Relaxed structures from a DFT study of Si substituting for Al at the coincidence interface of IrAl(110) with Ta-terminated WC-type TaN(0001)

They can include metastable forms and reference structures, such as a clean host or a free molecule. Learned potentials proposed many of the starting structures, and made any amorphous part.

A periodic cell (Al53Ir54N48SiTa64), relaxed in r2SCAN with the first 50 atoms held:
220
Lattice="8.9807 4.2335 0 -8.9807 8.4671 0 -0.5475 1.3397 24.128" pbc="T T T"
Ir -3.8 4.729 0.184
Ir -0.781 4.679 0.174
Ir 2.305 4.663 0.249
Al 0.721 6.828 0.224
Al 3.76 6.801 0.234
Al -5.242 6.853 0.241
Al -2.272 6.851 0.223
Ir -0.743 9.007 0.238
Ir 2.211 8.989 0.209
Al -2.178 2.548 0.258
Al 0.869 2.566 0.292
Al 3.873 2.607 0.28
Ir 5.349 4.683 0.311
Ir 8.356 4.711 0.299
Ir -6.637 8.971 0.268
Ir -3.69 8.994 0.253
Al -2.155 11.092 0.263
Al 0.787 11.089 0.253
N 6.431 4.882 20.532
N 3.621 5.139 20.525
N 0.834 5.423 20.512
N -1.95 5.707 20.502
N -4.744 5.977 20.511
N 5.324 7.54 20.527
N 2.542 7.819 20.501
N -0.244 8.087 20.492
N -3.048 8.346 20.498
N -5.87 8.606 20.514
N 1.433 10.465 20.53
N -1.383 10.711 20.544
N 0.279 13.097 20.529
N 1.943 2.751 20.558
N -0.867 3.027 20.556
N -4.211 10.957 20.553
Ta -1.684 7.385 21.946
Ta 0.398 1.987 22.042
Ta 4.907 4.146 22.007
Ta 2.093 4.402 21.99
Ta -0.686 4.708 21.983
Ta -3.432 4.993 21.979
Ta 6.559 6.486 22.028
Ta 3.816 6.78 21.996
Ta 1.089 7.094 21.966
Ta -4.498 7.653 21.966
Ta -7.346 7.911 21.991
Ta 2.78 9.493 21.986
Ta -0.026 9.739 22.005
Ta -2.857 9.975 22.02
Ta -5.717 10.211 22.03
Ta -1.227 12.38 22.002
Al -2.228 4.694 2.302
Al 0.777 4.697 2.307
Al 0.777 8.94 2.35
Al 3.76 8.932 2.323
Ir -0.697 2.58 2.406
Ir 2.31 2.575 2.436
Al 3.79 4.702 2.356
Al 6.799 4.705 2.396
Ir -6.695 6.836 2.424
Ir -3.713 6.83 2.392
Ir -0.728 6.818 2.368
Ir 2.267 6.818 2.369
Ir 5.273 6.819 2.387
Al -8.168 8.941 2.41
Al -5.179 8.945 2.4
Al -2.2 8.945 2.377
Ir -3.678 11.05 2.458
Ir -0.695 11.064 2.454
Al -2.203 2.588 4.487
Al 0.796 2.589 4.508
Al 3.792 2.587 4.531
Ir -3.705 4.704 4.478
Ir -0.709 4.702 4.475
Ir 2.284 4.702 4.492
Ir 5.282 4.705 4.52
Ir 8.278 4.707 4.541
Al -5.202 6.82 4.508
Al -2.209 6.817 4.483
Al 0.786 6.816 4.469
Al 3.779 6.819 4.473
Ir -6.69 8.937 4.544
Ir -3.697 8.933 4.534
Ir -0.706 8.932 4.513
Ir 2.284 8.937 4.492
Al -2.197 11.053 4.54
Al 0.791 11.055 4.532
Ir -0.705 2.585 6.616
Ir 2.284 2.587 6.638
Al -2.197 4.704 6.584
Al 0.787 4.704 6.602
Al 3.78 4.704 6.615
Al 6.772 4.7 6.641
Ir -6.697 6.819 6.638
Ir -3.701 6.821 6.607
Ir -0.702 6.821 6.586
Ir 2.291 6.821 6.585
Ir 5.283 6.819 6.594
Al -2.205 8.939 6.636
Al 0.793 8.939 6.615
Al 3.794 8.938 6.6
Al -8.196 8.933 6.657
Al -5.203 8.935 6.653
Ir -3.704 11.054 6.653
Ir -0.711 11.052 6.656
Al -2.203 2.584 8.728
Ir -3.662 4.699 8.68
Ir -0.718 4.713 8.694
Ir 2.287 4.721 8.701
Ir 5.266 4.717 8.737
Al -2.182 6.832 8.703
Al 0.811 6.822 8.712
Al 3.804 6.833 8.723
Ir -3.71 8.932 8.745
Ir -0.698 8.928 8.725
Ir 2.305 8.926 8.691
Al 0.774 2.593 8.774
Al 3.759 2.582 8.803
Ir 8.25 4.705 8.763
Al -5.191 6.817 8.771
Ir -6.716 8.935 8.761
Al -2.232 11.045 8.827
Al 0.773 11.049 8.823
Ir -3.591 6.741 10.795
Ir -0.645 6.778 10.807
Al 0.85 8.908 10.835
Al 3.843 8.959 10.826
Ir 2.206 2.64 10.913
Ir -0.766 2.721 10.877
Si -2.143 4.745 10.933
Al 0.822 4.745 10.866
Al 3.751 4.744 10.888
Al 6.706 4.748 10.909
Ir -6.68 6.779 10.879
Ir 2.348 6.857 10.853
Ir 5.315 6.931 10.867
Al -5.219 8.912 10.887
Al -2.185 8.891 10.873
Al -8.272 8.956 10.902
Ir -3.804 11.087 10.94
Ir -0.792 11.036 10.952
Ta 0.53 2.068 13.243
Ta -0.681 4.706 13.223
Ta -3.503 4.931 13.213
Ta 6.68 6.523 13.242
Ta 3.822 6.766 13.219
Ta 0.951 7.015 13.204
Ta -1.851 7.311 13.231
Ta -4.584 7.575 13.246
Ta 5.039 4.206 13.293
Ta 2.191 4.47 13.261
Ta -7.322 7.894 13.279
Ta 2.664 9.426 13.259
Ta -0.115 9.745 13.267
Ta -2.863 10.023 13.27
Ta -5.64 10.286 13.261
Ta -1.123 12.413 13.307
N 1.992 2.79 14.718
N -0.826 3.037 14.707
N 3.668 5.162 14.738
N 0.834 5.421 14.717
N -1.989 5.672 14.708
N -4.794 5.933 14.713
N 5.328 7.515 14.695
N 2.505 7.776 14.689
N -0.3 8.059 14.696
N -3.09 8.341 14.725
N -5.872 8.614 14.742
N 1.402 10.454 14.732
N -1.385 10.737 14.747
N -4.183 11.004 14.738
N 6.492 4.907 14.755
N -8.662 8.884 14.755
Ta -3.464 4.969 16.147
Ta 1.027 7.088 16.148
Ta 0.482 2.073 16.175
Ta 4.973 4.188 16.185
Ta 2.158 4.449 16.166
Ta -0.655 4.708 16.151
Ta 6.652 6.566 16.169
Ta 3.839 6.824 16.157
Ta -1.778 7.353 16.153
Ta -4.578 7.621 16.164
Ta -7.376 7.892 16.181
Ta 2.714 9.467 16.159
Ta -0.087 9.738 16.17
Ta -2.889 10.009 16.177
Ta -5.692 10.276 16.178
Ta -1.198 12.393 16.193
N 1.968 2.777 17.634
N -0.841 3.04 17.628
N 6.46 4.894 17.642
N 3.649 5.154 17.63
N 0.841 5.418 17.614
N -1.964 5.682 17.607
N -4.766 5.949 17.61
N 5.333 7.536 17.619
N 2.529 7.801 17.61
N -0.274 8.069 17.608
N -3.079 8.335 17.614
N -5.883 8.601 17.627
N -8.69 8.867 17.64
N 1.411 10.452 17.622
N -1.394 10.717 17.633
N -4.203 10.981 17.637
Ta 0.466 2.064 19.097
Ta 4.956 4.177 19.097
Ta 2.148 4.44 19.084
Ta -0.654 4.708 19.073
Ta -3.454 4.977 19.068
Ta 6.639 6.561 19.089
Ta 3.837 6.827 19.075
Ta 1.039 7.095 19.061
Ta -1.761 7.362 19.057
Ta -4.566 7.628 19.07
Ta -7.378 7.891 19.088
Ta 2.727 9.48 19.072
Ta -0.077 9.745 19.079
Ta -2.887 10.006 19.088
Ta -5.701 10.267 19.094
Ta -1.212 12.385 19.099

A periodic cell (Al53Ir54N48SiTa64), relaxed in r2SCAN with the first 50 atoms held:
220
Lattice="8.9807 4.2335 0 -8.9807 8.4671 0 -0.5475 1.3397 24.128" pbc="T T T"
Ir -3.8 4.729 0.184
Ir -0.781 4.679 0.174
Ir 2.305 4.663 0.249
Al 0.721 6.828 0.224
Al 3.76 6.801 0.234
Al -5.242 6.853 0.241
Al -2.272 6.851 0.223
Ir -0.743 9.007 0.238
Ir 2.211 8.989 0.209
Al -2.178 2.548 0.258
Al 0.869 2.566 0.292
Al 3.873 2.607 0.28
Ir 5.349 4.683 0.311
Ir 8.356 4.711 0.299
Ir -6.637 8.971 0.268
Ir -3.69 8.994 0.253
Al -2.155 11.092 0.263
Al 0.787 11.089 0.253
N 6.431 4.882 20.532
N 3.621 5.139 20.525
N 0.834 5.423 20.512
N -1.95 5.707 20.502
N -4.744 5.977 20.511
N 5.324 7.54 20.527
N 2.542 7.819 20.501
N -0.244 8.087 20.492
N -3.048 8.346 20.498
N -5.87 8.606 20.514
N 1.433 10.465 20.53
N -1.383 10.711 20.544
N 0.279 13.097 20.529
N 1.943 2.751 20.558
N -0.867 3.027 20.556
N -4.211 10.957 20.553
Ta -1.684 7.385 21.946
Ta 0.398 1.987 22.042
Ta 4.907 4.146 22.007
Ta 2.093 4.402 21.99
Ta -0.686 4.708 21.983
Ta -3.432 4.993 21.979
Ta 6.559 6.486 22.028
Ta 3.816 6.78 21.996
Ta 1.089 7.094 21.966
Ta -4.498 7.653 21.966
Ta -7.346 7.911 21.991
Ta 2.78 9.493 21.986
Ta -0.026 9.739 22.005
Ta -2.857 9.975 22.02
Ta -5.717 10.211 22.03
Ta -1.227 12.38 22.002
Al -2.23 4.689 2.301
Al 0.775 4.693 2.307
Al 0.775 8.935 2.35
Al 3.758 8.927 2.323
Ir -0.699 2.575 2.406
Ir 2.308 2.57 2.436
Al 3.789 4.697 2.356
Al 6.797 4.699 2.396
Ir -6.696 6.83 2.426
Ir -3.715 6.825 2.393
Ir -0.73 6.813 2.369
Ir 2.266 6.813 2.369
Ir 5.271 6.814 2.386
Al -8.169 8.935 2.41
Al -5.181 8.94 2.4
Al -2.202 8.94 2.377
Ir -3.68 11.044 2.458
Ir -0.696 11.058 2.453
Al -2.209 2.579 4.486
Al 0.791 2.579 4.506
Al 3.79 2.578 4.529
Ir -3.708 4.695 4.478
Ir -0.714 4.693 4.474
Ir 2.282 4.693 4.492
Ir 5.277 4.695 4.519
Ir 8.274 4.697 4.54
Al -5.204 6.811 4.511
Al -2.214 6.808 4.484
Al 0.781 6.807 4.469
Al 3.777 6.809 4.473
Ir -6.693 8.927 4.545
Ir -3.701 8.923 4.534
Ir -0.71 8.923 4.514
Ir 2.28 8.927 4.494
Al -2.201 11.044 4.54
Al 0.787 11.045 4.532
Ir -0.712 2.57 6.611
Ir 2.28 2.574 6.635
Al -2.2 4.69 6.59
Al 0.786 4.691 6.592
Al 3.771 4.691 6.622
Al 6.766 4.688 6.638
Ir -6.703 6.805 6.643
Ir -3.706 6.807 6.611
Ir -0.711 6.809 6.588
Ir 2.286 6.806 6.584
Ir 5.278 6.804 6.593
Al -2.212 8.924 6.64
Al 0.787 8.927 6.618
Al 3.784 8.925 6.596
Al -8.202 8.918 6.654
Al -5.206 8.921 6.654
Ir -3.71 11.042 6.65
Ir -0.716 11.038 6.657
Al -2.205 2.581 8.741
Al 0.767 2.561 8.748
Ir -3.687 4.681 8.668
Ir -0.682 4.69 8.684
Ir 2.257 4.703 8.722
Ir 5.261 4.7 8.729
Al -2.19 6.801 8.728
Al 0.805 6.817 8.692
Al 3.792 6.809 8.72
Ir -3.719 8.919 8.745
Ir -0.709 8.909 8.73
Ir 2.299 8.906 8.701
Al 3.751 2.568 8.796
Ir 8.242 4.688 8.76
Al -5.203 6.802 8.779
Ir -6.724 8.92 8.765
Al -2.24 11.026 8.824
Al 0.763 11.029 8.828
Al -2.19 4.719 10.845
Ir -0.606 6.73 10.801
Ir -3.641 6.779 10.812
Ir 2.321 6.787 10.844
Al 0.843 8.875 10.845
Al 3.855 8.93 10.84
Ir -0.728 2.687 10.874
Ir 2.175 2.683 10.895
Si 0.781 4.711 10.942
Al 3.765 4.722 10.877
Al 6.708 4.722 10.903
Ir -6.704 6.755 10.892
Ir 5.287 6.858 10.867
Al -8.274 8.941 10.906
Al -5.246 8.906 10.89
Al -2.184 8.872 10.872
Ir -3.819 11.068 10.934
Ir -0.806 11.023 10.955
Ta 2.185 4.481 13.239
Ta -0.661 4.708 13.223
Ta -3.507 4.943 13.241
Ta 6.683 6.537 13.23
Ta 3.816 6.776 13.217
Ta 0.958 7.045 13.213
Ta -1.839 7.291 13.218
Ta 0.536 2.065 13.252
Ta 5.04 4.221 13.285
Ta -4.579 7.591 13.25
Ta -7.316 7.905 13.284
Ta 2.665 9.447 13.267
Ta -0.105 9.757 13.267
Ta -2.855 10.029 13.268
Ta -5.637 10.298 13.257
Ta -1.12 12.42 13.308
N 1.995 2.798 14.717
N -0.824 3.042 14.704
N 3.668 5.171 14.732
N 0.837 5.426 14.713
N -1.984 5.679 14.71
N -4.79 5.942 14.721
N 5.33 7.52 14.695
N 2.508 7.788 14.693
N -0.296 8.068 14.695
N -3.083 8.344 14.719
N -5.867 8.625 14.744
N 1.407 10.465 14.74
N -1.383 10.744 14.746
N -4.179 11.011 14.732
N 6.494 4.913 14.751
N -8.658 8.891 14.757
Ta 1.029 7.093 16.149
Ta 0.485 2.079 16.176
Ta 4.974 4.193 16.18
Ta 2.161 4.454 16.161
Ta -0.652 4.713 16.151
Ta -3.46 4.973 16.152
Ta 6.654 6.57 16.167
Ta 3.841 6.829 16.156
Ta -1.775 7.359 16.151
Ta -4.574 7.628 16.165
Ta -7.373 7.899 16.184
Ta 2.716 9.474 16.164
Ta -0.085 9.745 16.171
Ta -2.887 10.013 16.175
Ta -5.689 10.283 16.176
Ta -1.196 12.398 16.192
N 1.97 2.781 17.633
N -0.839 3.043 17.628
N 6.461 4.897 17.64
N 3.65 5.158 17.628
N 0.843 5.421 17.613
N -1.961 5.686 17.607
N -4.764 5.954 17.613
N 5.335 7.538 17.619
N 2.531 7.804 17.611
N -0.273 8.072 17.608
N -3.077 8.339 17.614
N -5.881 8.606 17.628
N -8.689 8.871 17.641
N 1.413 10.456 17.624
N -1.393 10.721 17.633
N -4.201 10.985 17.636
Ta 0.467 2.066 19.096
Ta 4.956 4.179 19.095
Ta 2.149 4.442 19.082
Ta -0.653 4.71 19.073
Ta -3.453 4.979 19.07
Ta 6.64 6.563 19.089
Ta 3.838 6.828 19.075
Ta 1.04 7.097 19.061
Ta -1.759 7.364 19.057
Ta -4.565 7.63 19.071
Ta -7.377 7.894 19.089
Ta 2.728 9.482 19.073
Ta -0.076 9.747 19.08
Ta -2.886 10.008 19.087
Ta -5.7 10.27 19.093
Ta -1.211 12.387 19.098

A periodic cell (Al53Ir54N48SiTa64), relaxed in r2SCAN with the first 50 atoms held:
220
Lattice="8.9807 4.2335 0 -8.9807 8.4671 0 -0.5475 1.3397 24.128" pbc="T T T"
Ir -3.8 4.729 0.184
Ir -0.781 4.679 0.174
Ir 2.305 4.663 0.249
Al 0.721 6.828 0.224
Al 3.76 6.801 0.234
Al -5.242 6.853 0.241
Al -2.272 6.851 0.223
Ir -0.743 9.007 0.238
Ir 2.211 8.989 0.209
Al -2.178 2.548 0.258
Al 0.869 2.566 0.292
Al 3.873 2.607 0.28
Ir 5.349 4.683 0.311
Ir 8.356 4.711 0.299
Ir -6.637 8.971 0.268
Ir -3.69 8.994 0.253
Al -2.155 11.092 0.263
Al 0.787 11.089 0.253
N 6.431 4.882 20.532
N 3.621 5.139 20.525
N 0.834 5.423 20.512
N -1.95 5.707 20.502
N -4.744 5.977 20.511
N 5.324 7.54 20.527
N 2.542 7.819 20.501
N -0.244 8.087 20.492
N -3.048 8.346 20.498
N -5.87 8.606 20.514
N 1.433 10.465 20.53
N -1.383 10.711 20.544
N 0.279 13.097 20.529
N 1.943 2.751 20.558
N -0.867 3.027 20.556
N -4.211 10.957 20.553
Ta -1.684 7.385 21.946
Ta 0.398 1.987 22.042
Ta 4.907 4.146 22.007
Ta 2.093 4.402 21.99
Ta -0.686 4.708 21.983
Ta -3.432 4.993 21.979
Ta 6.559 6.486 22.028
Ta 3.816 6.78 21.996
Ta 1.089 7.094 21.966
Ta -4.498 7.653 21.966
Ta -7.346 7.911 21.991
Ta 2.78 9.493 21.986
Ta -0.026 9.739 22.005
Ta -2.857 9.975 22.02
Ta -5.717 10.211 22.03
Ta -1.227 12.38 22.002
Al -2.224 4.703 2.301
Al 0.781 4.707 2.307
Al 3.764 8.942 2.324
Al 0.781 8.95 2.349
Ir -0.692 2.59 2.406
Ir 2.314 2.586 2.437
Al 3.795 4.712 2.356
Al 6.803 4.715 2.396
Ir -6.69 6.846 2.424
Ir -3.708 6.84 2.392
Ir -0.723 6.828 2.368
Ir 2.272 6.827 2.369
Ir 5.278 6.828 2.387
Al -8.163 8.951 2.41
Al -5.175 8.955 2.399
Al -2.195 8.955 2.377
Ir -3.673 11.06 2.459
Ir -0.69 11.075 2.452
Al -2.194 2.605 4.49
Al 0.804 2.606 4.511
Al 3.801 2.605 4.532
Ir -3.694 4.72 4.478
Ir -0.701 4.718 4.476
Ir 2.294 4.72 4.493
Ir 5.291 4.723 4.522
Ir 8.287 4.724 4.541
Al -5.191 6.837 4.505
Al -2.197 6.833 4.481
Al 0.794 6.833 4.47
Al 3.789 6.836 4.474
Ir -3.687 8.95 4.532
Ir -0.696 8.95 4.511
Ir -6.681 8.955 4.544
Ir 2.293 8.953 4.491
Al -2.188 11.072 4.54
Al 0.798 11.072 4.528
Ir -0.693 2.608 6.619
Ir 2.297 2.612 6.64
Al -2.188 4.727 6.593
Al 0.804 4.728 6.595
Al 3.794 4.727 6.619
Al 6.786 4.725 6.645
Ir -6.684 6.843 6.631
Ir -3.683 6.843 6.603
Ir -0.689 6.846 6.587
Ir 2.304 6.845 6.586
Ir 5.298 6.842 6.598
Al -5.187 8.962 6.648
Al -2.188 8.963 6.632
Al 0.812 8.963 6.62
Al 3.806 8.961 6.592
Al -8.184 8.959 6.655
Ir -3.691 11.079 6.654
Ir -0.696 11.077 6.653
Ir -3.687 4.732 8.69
Ir -0.678 4.747 8.676
Ir 5.283 4.747 8.744
Ir 2.301 4.755 8.711
Al -2.163 6.85 8.721
Al 3.816 6.848 8.712
Al -5.167 6.864 8.731
Al 0.834 6.861 8.715
Ir -3.685 8.965 8.739
Ir -0.679 8.961 8.716
Ir 2.345 8.959 8.704
Al -2.187 2.629 8.751
Al 0.791 2.62 8.781
Al 3.777 2.614 8.809
Ir 8.269 4.732 8.763
Ir -6.696 8.966 8.757
Al -2.21 11.078 8.829
Al 0.799 11.08 8.813
Ir -6.59 6.776 10.837
Ir -3.628 6.794 10.79
Ir -0.601 6.872 10.826
Al 0.864 8.969 10.821
Ir -0.731 2.692 10.891
Ir 2.227 2.678 10.92
Al -2.106 4.786 10.857
Al 0.812 4.783 10.877
Al 3.757 4.789 10.893
Al 6.719 4.782 10.905
Ir 2.386 6.951 10.862
Ir 5.288 6.984 10.868
Al -2.167 8.93 10.865
Al -8.229 8.973 10.896
Al -5.193 8.952 10.886
Si 3.911 9.012 10.911
Ir -3.782 11.12 10.944
Ir -0.744 11.061 10.946
Ta 0.528 2.056 13.247
Ta -3.53 4.93 13.216
Ta 6.68 6.527 13.233
Ta 3.826 6.75 13.233
Ta 0.956 7.001 13.208
Ta -1.875 7.268 13.214
Ta -4.615 7.58 13.249
Ta 2.655 9.396 13.227
Ta 5.039 4.197 13.296
Ta 2.193 4.457 13.269
Ta -0.67 4.698 13.251
Ta -7.339 7.859 13.271
Ta -0.131 9.714 13.27
Ta -2.884 10.01 13.271
Ta -5.649 10.278 13.265
Ta -1.13 12.4 13.299
N 1.987 2.783 14.724
N -0.829 3.028 14.709
N 3.667 5.154 14.744
N 0.834 5.411 14.725
N -1.995 5.665 14.712
N -4.803 5.921 14.71
N 5.326 7.508 14.698
N 2.5 7.763 14.691
N -0.311 8.04 14.689
N -3.1 8.326 14.717
N -5.885 8.605 14.743
N 1.389 10.436 14.724
N -1.394 10.724 14.743
N -4.19 10.996 14.743
N 6.488 4.898 14.754
N -8.669 8.871 14.752
Ta -3.469 4.961 16.147
Ta 1.023 7.08 16.149
Ta -1.784 7.345 16.15
Ta 0.478 2.064 16.176
Ta 4.97 4.18 16.188
Ta 2.156 4.441 16.171
Ta -0.659 4.7 16.156
Ta 6.648 6.558 16.169
Ta 3.836 6.817 16.16
Ta -4.585 7.612 16.163
Ta -7.383 7.882 16.177
Ta 2.706 9.46 16.153
Ta -0.094 9.728 16.167
Ta -2.895 9.999 16.177
Ta -5.698 10.268 16.18
Ta -1.203 12.384 16.191
N 1.965 2.771 17.636
N -0.844 3.034 17.63
N 6.458 4.889 17.642
N 3.647 5.15 17.633
N 0.838 5.413 17.617
N -1.968 5.677 17.608
N -4.77 5.944 17.609
N 5.33 7.531 17.62
N 2.526 7.796 17.61
N -0.278 8.063 17.607
N -3.083 8.329 17.613
N -5.888 8.594 17.626
N -8.694 8.86 17.639
N 1.408 10.445 17.62
N -1.398 10.711 17.631
N -4.206 10.974 17.638
Ta 0.464 2.061 19.097
Ta 4.954 4.174 19.098
Ta 2.146 4.437 19.086
Ta -0.656 4.705 19.075
Ta -3.456 4.974 19.069
Ta 6.637 6.558 19.09
Ta 3.836 6.824 19.076
Ta 1.037 7.093 19.061
Ta -1.763 7.359 19.056
Ta -4.569 7.625 19.069
Ta -7.38 7.888 19.087
Ta 2.725 9.477 19.07
Ta -0.078 9.742 19.078
Ta -2.889 10.003 19.087
Ta -5.702 10.264 19.094
Ta -1.214 12.382 19.098

A periodic cell (Al53Ir54N48SiTa64), relaxed in r2SCAN with the first 50 atoms held:
220
Lattice="8.9807 4.2335 0 -8.9807 8.4671 0 -0.5475 1.3397 24.128" pbc="T T T"
Ir -3.8 4.729 0.184
Ir -0.781 4.679 0.174
Ir 2.305 4.663 0.249
Al 0.721 6.828 0.224
Al 3.76 6.801 0.234
Al -5.242 6.853 0.241
Al -2.272 6.851 0.223
Ir -0.743 9.007 0.238
Ir 2.211 8.989 0.209
Al -2.178 2.548 0.258
Al 0.869 2.566 0.292
Al 3.873 2.607 0.28
Ir 5.349 4.683 0.311
Ir 8.356 4.711 0.299
Ir -6.637 8.971 0.268
Ir -3.69 8.994 0.253
Al -2.155 11.092 0.263
Al 0.787 11.089 0.253
N 6.431 4.882 20.532
N 3.621 5.139 20.525
N 0.834 5.423 20.512
N -1.95 5.707 20.502
N -4.744 5.977 20.511
N 5.324 7.54 20.527
N 2.542 7.819 20.501
N -0.244 8.087 20.492
N -3.048 8.346 20.498
N -5.87 8.606 20.514
N 1.433 10.465 20.53
N -1.383 10.711 20.544
N 0.279 13.097 20.529
N 1.943 2.751 20.558
N -0.867 3.027 20.556
N -4.211 10.957 20.553
Ta -1.684 7.385 21.946
Ta 0.398 1.987 22.042
Ta 4.907 4.146 22.007
Ta 2.093 4.402 21.99
Ta -0.686 4.708 21.983
Ta -3.432 4.993 21.979
Ta 6.559 6.486 22.028
Ta 3.816 6.78 21.996
Ta 1.089 7.094 21.966
Ta -4.498 7.653 21.966
Ta -7.346 7.911 21.991
Ta 2.78 9.493 21.986
Ta -0.026 9.739 22.005
Ta -2.857 9.975 22.02
Ta -5.717 10.211 22.03
Ta -1.227 12.38 22.002
Al -2.229 4.69 2.301
Al 0.776 4.693 2.307
Al 0.775 8.935 2.35
Al 3.758 8.928 2.323
Ir -0.698 2.575 2.405
Ir 2.308 2.57 2.435
Al 3.79 4.697 2.356
Al 6.798 4.7 2.396
Ir -6.695 6.831 2.426
Ir -3.715 6.825 2.394
Ir -0.73 6.814 2.369
Ir 2.266 6.814 2.369
Ir 5.272 6.814 2.387
Al -8.169 8.936 2.41
Al -5.18 8.94 2.4
Al -2.201 8.94 2.377
Ir -3.679 11.045 2.458
Ir -0.695 11.059 2.453
Al -2.205 2.578 4.486
Al 0.791 2.579 4.506
Al 3.79 2.579 4.528
Ir -3.707 4.695 4.479
Ir -0.712 4.694 4.474
Ir 2.282 4.694 4.492
Ir 5.279 4.696 4.521
Ir 8.274 4.697 4.54
Al -5.203 6.811 4.511
Al -2.212 6.809 4.485
Al 0.781 6.808 4.47
Al 3.777 6.809 4.473
Ir -6.692 8.928 4.545
Ir -3.699 8.925 4.535
Ir -0.709 8.924 4.513
Ir 2.281 8.928 4.494
Al -2.198 11.045 4.538
Al 0.788 11.045 4.532
Ir -0.71 2.569 6.613
Ir 2.279 2.575 6.635
Al -2.201 4.691 6.583
Al 0.791 4.692 6.598
Al 3.777 4.692 6.616
Al 6.764 4.689 6.646
Ir -6.702 6.806 6.643
Ir -3.704 6.809 6.613
Ir -0.707 6.811 6.588
Ir 2.286 6.807 6.585
Ir 5.281 6.802 6.594
Al -2.208 8.925 6.639
Al 0.787 8.927 6.619
Al 3.787 8.927 6.596
Al -8.201 8.92 6.653
Al -5.206 8.92 6.652
Ir -3.708 11.045 6.651
Ir -0.715 11.041 6.655
Al -2.207 2.577 8.741
Ir -3.682 4.679 8.671
Ir -0.698 4.696 8.669
Ir 2.305 4.701 8.723
Al -2.189 6.806 8.732
Al 0.806 6.804 8.711
Al 3.797 6.825 8.702
Ir -3.717 8.922 8.746
Ir -0.706 8.916 8.726
Ir 2.301 8.905 8.7
Al 0.771 2.577 8.768
Al 3.751 2.552 8.772
Ir 5.24 4.701 8.759
Ir 8.245 4.688 8.756
Al -5.201 6.801 8.778
Ir -6.725 8.918 8.764
Al -2.239 11.03 8.819
Al 0.765 11.029 8.828
Ir -3.644 6.774 10.812
Ir -0.629 6.805 10.819
Ir 2.362 6.77 10.84
Al 0.862 8.88 10.836
Al 3.867 8.921 10.841
Ir -0.748 2.639 10.878
Ir 2.224 2.671 10.897
Al -2.163 4.717 10.859
Al 0.755 4.718 10.867
Si 3.723 4.705 10.944
Al 6.732 4.722 10.901
Ir -6.695 6.753 10.892
Ir 5.269 6.813 10.867
Al -8.262 8.935 10.904
Al -5.234 8.909 10.894
Al -2.199 8.885 10.871
Ir -3.848 11.125 10.917
Ir -0.814 11.024 10.951
Ta 0.539 2.071 13.243
Ta 2.196 4.477 13.242
Ta -0.67 4.707 13.247
Ta -3.513 4.942 13.243
Ta 6.683 6.538 13.232
Ta 3.819 6.786 13.222
Ta 0.959 7.02 13.203
Ta -1.85 7.289 13.22
Ta 5.04 4.228 13.268
Ta -4.585 7.589 13.25
Ta -7.318 7.902 13.286
Ta 2.663 9.445 13.264
Ta -0.11 9.75 13.259
Ta -2.858 10.036 13.265
Ta -5.633 10.292 13.266
Ta -1.121 12.421 13.307
N 1.995 2.798 14.718
N -0.824 3.039 14.707
N 6.493 4.912 14.749
N 3.669 5.169 14.73
N 0.838 5.425 14.717
N -1.987 5.678 14.716
N -4.792 5.942 14.723
N 5.329 7.521 14.7
N 2.507 7.786 14.691
N -0.298 8.062 14.688
N -3.086 8.347 14.718
N -5.869 8.624 14.746
N 1.405 10.462 14.736
N -1.383 10.744 14.742
N -4.179 11.015 14.732
N -8.658 8.89 14.756
Ta 1.029 7.093 16.147
Ta 0.485 2.078 16.175
Ta 4.975 4.193 16.179
Ta 2.161 4.454 16.163
Ta -0.652 4.712 16.155
Ta -3.462 4.973 16.155
Ta 6.653 6.569 16.168
Ta 3.84 6.829 16.157
Ta -1.776 7.359 16.151
Ta -4.575 7.628 16.166
Ta -7.375 7.897 16.184
Ta 2.714 9.473 16.163
Ta -0.086 9.742 16.168
Ta -2.887 10.014 16.173
Ta -5.689 10.283 16.177
Ta -1.196 12.397 16.191
N 1.97 2.781 17.634
N -0.84 3.042 17.629
N 6.461 4.897 17.64
N 3.65 5.158 17.628
N 0.843 5.421 17.614
N -1.962 5.686 17.609
N -4.765 5.954 17.613
N 5.334 7.538 17.62
N 2.53 7.804 17.61
N -0.273 8.072 17.606
N -3.077 8.339 17.613
N -5.882 8.605 17.628
N -8.69 8.87 17.64
N 1.411 10.455 17.623
N -1.393 10.72 17.631
N -4.201 10.985 17.635
Ta 0.466 2.066 19.097
Ta 4.956 4.179 19.095
Ta 2.149 4.442 19.083
Ta -0.653 4.709 19.074
Ta -3.453 4.978 19.07
Ta 6.64 6.562 19.09
Ta 3.838 6.828 19.075
Ta 1.04 7.097 19.061
Ta -1.76 7.364 19.057
Ta -4.565 7.63 19.071
Ta -7.378 7.893 19.089
Ta 2.727 9.481 19.073
Ta -0.076 9.747 19.079
Ta -2.886 10.008 19.087
Ta -5.7 10.27 19.093
Ta -1.212 12.386 19.098
